Calculated properties

interstitial O₂ in an amorphous In–Ga–Zn oxide with atomic ratio In:Ga:Zn = 1:2:1 was studied in HISS (remark: a learned potential made the glass; not checked against measurements; it may sooner change its charge at most sites; a lower hop is often missed; one hop doesn't show how mobile it is; the sites that gave a value needn't be typical), where its spread (1σ) over sites adjacent to voids in the lowest barrier for an elementary O₂ diffusion step at charge 0 equals 1.12 eV.
Within DD-PBE0, an interstitial N₂ molecule in a-GaZnO with Ga:Zn = 2:1 (remark: a learned potential made the glass; not checked against measurements; a lower hop is often missed; one hop doesn't show how mobile it is) is found to have a spread (1σ) over sites adjacent to voids in the lowest barrier for an elementary N₂ diffusion step at charge 0 of 0.54 eV.